Calculated properties

compound	space group	system	functional	remark	result
SrTaNb2O6	Amm2	-2% biaxial strain in the (100) plane	DFT-PBEsol	-	electronic density of states near the Fermi level (within about 0.2 eV) 0.421 states/eV per atom
Ta6O13	C2/m	-	SevenNet-0 (machine-learned potential)	-	cell volume per atom 13.8 Å^3/atom
FeNi2O4	Fd-3m	(001) plane strained biaxially by -2.25%	revPBE	doubtful	electronic density of states near the Fermi level (within about 0.4 eV) 0.739 states/eV per atom
TaGe	P63/mmc	-	SevenNet-l3i5 (machine-learned potential)	-	cell volume per atom 21.6 Å^3/atom
Ba2CaWO6	I4/m	ε_biax = +2.4% in the (110) plane, all other strains zero	DFT-PBEsol	-	mean distance to the closest neighbouring atom 2.148 Å; shortest O nearest-neighbour distance 1.932 Å; maximum first-shell O–neighbour separation r_max 1.954 Å
Ni6AuCu2Sn3	Immm	(100) plane strained biaxially by -1%	DFT-PBEsol	-	electronic density of states near the Fermi level (within about 0.4 eV) 0.535 states/eV per atom; E(ε) − E(0) 2.170 meV atom⁻¹; average in-plane stress (σ_xx + σ_yy)/2 (tensile > 0) -2.608 GPa
Mg2GeSnN4	Pc	+1% biaxial strain in the (001) plane	DFT-PBE	-	cell volume per atom 13.4 Å^3/atom
ZrBeSi	P63/mmc	(11-20) plane strained biaxially by -3%	SCAN	-	cell volume per atom 13.8 Å^3/atom
B2Te5	I4/m	-	DFT-PBE	-	formation energy 0.17 eV atom⁻¹
Tl2ClI	Amm2	-	rev-vdW-DF2	-	unit cell dimension a 5.032 Å; length of lattice vector b 4.519 Å; cell parameter along the c axis 12.50 Å; ρ 6.671 g cm⁻³; mean distance to the closest neighbouring atom 3.142 Å
SnSi3CGe3	Cm	(001) plane strained biaxially by -0.75%	DFT-PBE	doubtful: the gap is so narrow that the bands may be inverted	average electron effective mass 0.24 mₑ
ordered CdTe0.5Se0.5	P-4m2	(001) plane strained biaxially by -4.5%	bond-order (force field)	without LO-TO splitting	highest phonon wavenumber at q = 0 (without LO–TO splitting) 229 1/cm